Calculated properties

Task: estimate the r²SCAN+rVV10 result for the reaction Hf-O + NH3 → Hf-NH2 + H-O of one molecule with one Hf-O bond in amorphous-phase Hf<sub>2</sub>Si<sub>2</sub>O<sub>5</sub>N<sub>2</sub> (at one 1.89 Å bond picked as typical, with the attacked Hf bonded to 3 O and 2 N, and the leaving O to 1 Si and 1 Hf at an angle of 157° to the bond) (remark: not checked against measurements; a learned potential made the glass; the search is unsure in glasses with a metal).
Answer: energy of the molecule beside the bond before it reacts (relative to the free gas and the empty glass) -0.67 eV

Q: What does r²SCAN+rVV10 give for the reaction Se-Se + HCl → Se-Cl + H-Se of one molecule with one Se-Se bond in amorphous-phase GeSe<sub>2</sub> (at one 2.44 Å bond picked as typical, with the attacked Se bonded to 1 Ge and 1 Se, and the leaving Se to 1 Ge and 1 Se at an angle of 93° to the bond) (remark: not checked against measurements; a learned potential made the glass)?
A: The energy of the molecule beside the bond before it reacts (relative to the free gas and the empty glass) is -0.47 eV.

Task: estimate the PBE0-D3(BJ) on r²SCAN+rVV10 geometries result for the reaction La-O + CH3OH → La-OCH3 + H-O of one molecule with one La-O bond in amorphous LaAlO3 (at one 2.68 Å bond picked as typical, with the attacked La bonded to 6 O, and the leaving O to 1 Al and 3 La at angles of 92°, 100° and 141° to the bond) (remark: not checked against measurements; a learned potential made the glass; other bonds change too; the search is unsure in glasses with a metal).
Answer: energy of the molecule beside the bond before it reacts (relative to the free gas and the empty glass) 1.81 eV

Q: What does PBE0-D3(BJ) on r²SCAN+rVV10 geometries give for the reaction P-O + CH3OH → P-OCH3 + H-O of one molecule with one P-O bond in BPSG with an atomic ratio B:P:Si = 3:2:14 (modeled as Si<sub>28</sub>B<sub>6</sub>P<sub>4</sub>O<sub>75</sub>) (at one 1.57 Å bond picked as typical, with the attacked P bonded to 4 O, and the leaving O to 1 P and 1 Si at an angle of 163° to the bond) (remark: not checked against measurements; the glass is a bond-switching model)?
A: The energy of the molecule beside the bond before it reacts (relative to the free gas and the empty glass) is -0.56 eV.

Task: estimate the rev-vdW-DF2 on r²SCAN+rVV10 geometries result for the reaction Si-Si + HCl → Si-Cl + H-Si of one molecule with one Si-Si bond in a-SiOₓ (x = 1.5, Si<sub>44</sub>O<sub>66</sub> model) (at one 2.42 Å bond picked for a low product, with the attacked Si bonded to 2 O and 2 Si, and the leaving Si to 2 O and 2 Si at angles of 102°, 111° and 117° to the bond) (remark: not checked against measurements; the glass is a bond-switching model).
Answer: energy of the molecule beside the bond before it reacts (relative to the free gas and the empty glass) -0.15 eV

Q: What does PBE0-D3(BJ) on r²SCAN+rVV10 geometries give for the reaction B-O + H2 → B-H + H-O of one molecule with one B-O bond in B-doped silica glass with B/Si = 4/15 (simulated as Si<sub>30</sub>B<sub>8</sub>O<sub>72</sub>) (at one 1.36 Å bond picked as typical, with the attacked B bonded to 3 O, and the leaving O to 1 B and 1 Si at an angle of 149° to the bond) (remark: not checked against measurements; the glass is a bond-switching model)?
A: The energy of the molecule beside the bond before it reacts (relative to the free gas and the empty glass) is -0.11 eV.

Q: What does r²SCAN on r²SCAN+rVV10 geometries give for the reaction La-O + NH3 → La-NH2 + H-O of one molecule with one La-O bond in amorphous La2Hf2O7 (at one 2.55 Å bond picked as typical, with the attacked La bonded to 8 O, and the leaving O to 1 Hf and 3 La at angles of 101°, 111° and 115° to the bond) (remark: not checked against measurements; a learned potential made the glass; other bonds change too; the search is unsure in glasses with a metal; includes a lasting rearrangement of the glass)?
A: The energy of the molecule beside the bond before it reacts (relative to the free gas and the empty glass) is 1.85 eV.

Q: What does rev-vdW-DF2 on r²SCAN+rVV10 geometries give for the reaction Si-O + H2S → Si-SH + H-O of one molecule with one Si-O bond in amorphous-phase Si<sub>2</sub>N<sub>2</sub>O (at one 1.64 Å bond picked as typical, with the attacked Si bonded to 1 O and 3 N, and the leaving O to 2 Si at an angle of 114° to the bond) (remark: not checked against measurements; a learned potential made the glass; other bonds change too)?
A: The energy of the molecule beside the bond before it reacts (relative to the free gas and the empty glass) is 1.54 eV.